First-principles data

BiSbSe<sub>3</sub> (space group Pnma, orthorhombic), -2% uniaxial deformation along [010]; PET-OMat-S+D3(BJ) (machine-learned potential); total energy per atom referenced to zero strain: 1.773 meV per atom; σ (uniaxial, tension positive): -1.080 GPa
TiSiO<sub>4</sub> (space group P2, monoclinic), +3% isotropic strain within the (100) plane; GGA-PBEsol; total energy per atom referenced to zero strain: 3.237 meV per atom; mean in-plane stress (negative in compression): 1.590 GPa